Computed values

Task: estimate the LAK on r2SCAN geometries result for an O atom (bonded to 4 In; 3.50 Å from the defect) at interstitial H (charge -1; as a hydroxyl; nearest metals In at 2.6 Å, In at 2.7 Å, In at 3.0 Å, In at 3.1 Å and In at 3.2 Å) in amorphous In2O3 (remark: such values missed their lab check; a learned potential made the glass; it may ionize in a larger cell; metals trap two of the electrons, and in HSE06 such forms are almost never as stable as charge +1; includes a lasting rearrangement of the glass).
Answer: quadrupole coupling C_Q of ¹⁷O 1.29 MHz

Task: estimate the HISS result for a silicon interstitial (Si_i) in α-quartz SiO2 (overall spin moment 0 μB when the defect charge is +4, 1 μB when it is +3, metastable arrangement when it is +3) (remark: one charge is never the lowest (negative U); an unsure charge correction).
Answer: mass-weighted displacement ΔQ between the charge states (+4/+3) 7.61 amu^½ Å and largest displacement of an atom between the charge states (+4/+3) 0.68 Å

Task: estimate the rev-vdW-DF2 result for cyclo[CCHCHCHCH](ads) on Rh(211).
Answer: shortest bond from adsorbate C to surface Rh 1.97 Å, longest C-C bond length within the adsorbate 1.47 Å and longest C-H bond length within the adsorbate 1.10 Å

Task: estimate the PBEsol + Boltzmann transport with a constant relaxation time result for Rh2P in Fm-3m (r2SCAN structure) (remark: the same calculation in r2SCAN missed its lab check on Hall coefficients for a constant mean free path).
Answer: ordinary weak-field Hall coefficient at 295 K (negative if electron-like) 1.93 ×10⁻¹⁰ m³/C

Q: What does RPBE on rescaled r2SCAN geometries give for a free-standing (001) nanofilm (thickness 2.36 nm) of NbAs in I41md (asymmetric slab of 16 atomic layers, Nb-terminated top surface, T = 300 K, transport along the lower-conductivity in-plane <100> direction) (remark: not checked against measurements)?
A: The ballistic conductance per width (Fermi level shifted by -0.2 eV) is 10.4 G₀/nm, the ballistic conductance per width (Fermi level shifted by -0.1 eV) is 8.36 G₀/nm, the ballistic conductance per width (Fermi level shifted by +0.1 eV) is 5.52 G₀/nm and the ballistic conductance per width (Fermi level shifted by +0.2 eV) is 5.10 G₀/nm.

Task: estimate the RPBE//r2SCAN+rVV10 result for the reaction C4H7O* + H2O → butanal + OH* at a full inhibitor layer of butanal (bound by butanal → C4H7O* + ½ H2; 4.0 per nm²) on clean tungsten (110) surface (1.48 nm² surface unit cell) (remark: r2SCAN+rVV10 missed its lab check on layers' densities and losses; a higher saddle may lie on the way).
Answer: activation barrier (from the adsorbed state) 1.45 eV and transition-state energy (relative to the separated reactants) 1.60 eV

Q: What does PBE0-D3(BJ)/SMD//B3LYP-D4 give for Si-C bond breaking by F⁻ in the water-solvated Si(OSiH3)2(OH)-CH3 cluster model of a low-dielectric-constant organosilicate (microsolvated by 3 extra waters, 1 mol/L etchant, associative route) (remark: this method missed its lab check)?
A: The Gibbs energy barrier at 25 °C (largest rise from the reactants or any minimum reached first) is 170.6 kJ/mol and the log10 of the Eyring rate per bond in s⁻¹ (25 °C, 1 mol/L of etchant) is -17.1.

Q: What does r2SCAN+rVV10 give for the etch reaction HfF4(s) + 2 Hacnac(g) → HfF2(acnac)2(g) + 2 HF(g) (acnac = 4-iminopent-2-en-2-olate) of HfF4 bulk phase in C2/c?
A: The overall reaction energy per atom removed is 2.47 eV.

Q: What does rev-vdW-DF2//r2SCAN+rVV10 give for the reaction [C4H9S]* + MoCl5 → Cl* + [C4H9S]MoCl4 at a full inhibitor layer of butanethiol (bound by BuSH + OH* → C4H9S* + H2O; 4.1 per nm²) on amorphous WO3 with 4.1 OH per nm² (a model of tungsten's native oxide) (1.46 nm² cell) (remark: not checked against measurements; one patch of a glass that a learned potential made; other bonds change too)?
A: The reaction energy (from the separated reactants to the separated products) is 0.71 eV.

Task: estimate the r2SCAN-D4//ωB97X-D3(BJ) result for the gas-phase reaction HfCpCl3 + SiCl(OSiH3)3 → HfCl4 + Si(OSiH3)3(cyclo[CHCHCHCHCH]) (second reactant: a molecular model of a chloride; surface modeled: silica) (remark: not checked against measurements).
Answer: reaction enthalpy at 298 K 78.2 kJ/mol

Task: estimate the LC-ωPBE-D3(BJ)/SMD//B3LYP-D4 result for the oxidation of the Ge-H bond in the SiGe cluster model Ge(SiH3)F2-H by aqueous peracetic acid (3 additional explicit water molecules, 1 M etchant, stepwise oxidation) (remark: this method missed its lab check; in ωB97M-V/SMD it lies below a neighboring minimum, so is no barrier from that side).
Answer: Gibbs energy of the first transition state relative to the separated reactants (Ge-O forms and H transfer, 25 °C) 30.6 kJ/mol

Task: estimate the HSE06 on r2SCAN+rVV10 geometries result for antipolar orthorhombic (Pbca) Hf0.5Zr0.5O2 with Y on 6.25% of the cation sites, Sc on 6.25% of the cation sites and compensating vacancies on 3.12% of the O sites (stress-free, one quasi-random Hf14Zr14Y2Sc2O62 cell) (remark: not checked against measurements; the polar phase is strongly distorted).
Answer: energy relative to the polar Pca21 phase 2.2 meV per formula unit

Task: estimate the r2SCAN result for an In atom (bonded to 5 O; 3.66 Å from the defect) at an O vacancy (charge 0; the missing O was bonded to 2 In, 1 Ga and 1 Zn; nearest metals Zn at 1.7 Å, Ga at 1.7 Å, In at 2.6 Å, In at 3.0 Å and In at 3.7 Å) in amorphous 3:2:1 indium-gallium-zinc oxide (remark: such values missed their lab check, which had only other elements; a learned potential made the glass).
Answer: quadrupole coupling C_Q of ¹¹⁵In 135 MHz and field-gradient asymmetry η 0.59

Task: estimate the LDA result for cubic rocksalt (B1) GaN with zinc and silicon substituting 4.17% and 4.17% of the cations, respectively (fully relaxed, single Ga44Zn2Si2N48 SQS) (remark: not checked against measurements).
Answer: lattice constant a 4.176 Å

Task: estimate the ωB97M-V//ωB97X-D3(BJ) result for the gas-phase dissociation GeH3(NCO)⁺ → GeH3⁺ + NCO (remark: not checked against measurements).
Answer: dissociation energy at 0 K 1.65 eV

Q: What does HSE06 give for a substitutional nitrogen impurity (N_O) in an amorphous oxide of In and Ga in the atomic ratio 1:2 (mean value over the sites) (remark: a learned potential made the glass; not checked against measurements, and a related check on crystals missed)?
A: The transition level above valence band (+1/-1) is 1.86 eV.

Q: What does B3LYP-D4/C-PCM give for the intermediate that forms as the HF2⁻ ion splits the Si–N bond of an aqueous Si(NH2)3-N(CH3)2 cluster used to model SiCN (3 further explicit waters, etchant at 1 mol/L, associative path; at this point: adduct)?
A: The Si-N distance (bond to the leaving group) is 2.073 Å, the Si-F distance (new bond) is 1.732 Å and the angle between the new bond and the bond to the leaving group is 177 degrees.

Q: What does r2SCAN-D4//ωB97X-D3(BJ) give for the gas-phase dissociative ionization e⁻ + PH2(OiPr) → PH(OiPr)⁺ + H + 2 e⁻ (remark: not checked against measurements)?
A: The thermochemical threshold energy at 0 K is 10.81 eV.

Q: What does r2SCAN+rVV10 give for an inhibitor layer of imidazole (bound by imidazole → C3H3N2* + ½ H2) on clean molybdenum (110) surface (1.54 nm² surface unit cell) (remark: this method missed its lab check on layers' densities and losses)?
A: The reaction energy per added molecule (from 0 to 0.7 per nm²) is -2.53 eV, the reaction energy per added molecule (from 0.7 to 1.3 per nm²) is -2.41 eV, the reaction energy per added molecule (from 1.3 to 2 per nm²) is -2.35 eV, the reaction energy per added molecule (from 2 to 2.6 per nm²) is -2.25 eV, the reaction energy per added molecule (from 2.6 to 3.3 per nm²) is -2.01 eV and the reaction energy per added molecule (from 3.3 to 3.9 per nm²) is -2.02 eV.

Task: estimate the PBE0-D3(BJ)//ωB97X-D3(BJ) result for the gas-phase reaction Al(CH3CH(CH3)O)(CH3)2 + Si(NH2)4 → Al(CH3)2(NH2) + Si(NH2)3(OCH(CH3)2) (second reactant: a molecular model of an amino group; surface modeled: silicon nitride) (remark: not checked against measurements).
Answer: transition-state enthalpy at 298 K (relative to the separated reactants, singlet path, step 2 of 2) -74.9 kJ/mol

Task: estimate the PBE0-D3(BJ) on r2SCAN+rVV10 geometries result for the reaction S-S + HF → S-F + H-S of one molecule with one S-S bond in a-GeS2 (at one 2.06 Å bond picked for a low transition state, with the attacked S bonded to 2 S, and the leaving S to 1 S and 1 Ge at an angle of 96° to the bond) (remark: not checked against measurements; a learned potential made the glass).
Answer: energy of the molecule beside the bond before it reacts (relative to the free gas and the empty glass) -0.26 eV

Q: What does RPBE on r2SCAN+rVV10 geometries give for a wurtzite Ga0.67Sc0.33N(0001) film sandwiched between N-terminated NbN(111) electrodes under short-circuit conditions (8 cation planes in the film, cation-ordered with zigzag chains of the minority species, lattice mismatch taken up by straining the rock-salt NbN, sharp-interface monodomain model) (remark: the same calculation in r2SCAN+rVV10 missed its lab check; the electrode is strained by up to 6.2%; an electrode reconstructed; includes any change in the interface's bonding)?
A: The change in the electron barrier on polarization switching (pointing away from the electrode minus toward it) is 0.52 eV.

Q: What does r2SCAN on r2SCAN+rVV10 geometries give for one Kr atom in non-crystalline SiBCN with 8 atom % H (represented by Si28B24N54C8H10) (lowest-energy site in one cell, centered 3.08 Å from the nearest atom of the pristine glass, shortest contact Kr–H 3.08 Å) (remark: not checked against measurements; the glass is a bond-switching model)?
A: The solution energy (from the free gas, negative if bound) is -0.13 eV.

Q: What does r2SCAN ΔSCF on r2SCAN+rVV10 geometries give for a Si atom (bonded to 3 H and N, and to N of the surface) of intact adsorbed trisilylamine on bare, unpassivated (100) TiN (at a coverage of 0.86/nm²) (remark: its lab check passed, but had no case like this; at best metastable, as a reacted form is lower)?
A: The core-level Si 2p3/2 binding energy (from the Fermi level, calibrated to one measured line) is 101.85 eV.